Computed values

hexagonal La2O3 (space group P-3m1), Ti on La's site, charge 0, spin 1/2, about Cs symmetry | HSE06 | total lanthanum spin population 0.01 electrons | total oxygen spin population 0.08 electrons | total titanium spin population 0.91 electrons